Cd2Al (space group Cmmm); HISS; near-Fermi-level density of states (DOS, window half-width ≈ 0.2 eV) 0.281 states/eV per atom
Na3N (sodium nitride) (space group Pm-3m); rev-vdW-DF2; heat of formation 0.17 eV per atom